{"compound": "P solute at the Σ5 (210)[001] STGB in bcc Mo", "system": "1.13 solute atoms per nm²", "method": "RPBE", "remark": "the same calculation in r2SCAN missed its lab check", "strongest-binding-site segregation energy, relative to the most stable site in bulk Mo (negative if bound) [eV]": -2.33}